With PBE, we obtain for ScInN2 [P3m1] (remark: doubtful) a directional harmonic mean hole mass ⟨1/m_h*⟩⁻¹ of 0.571 m₀.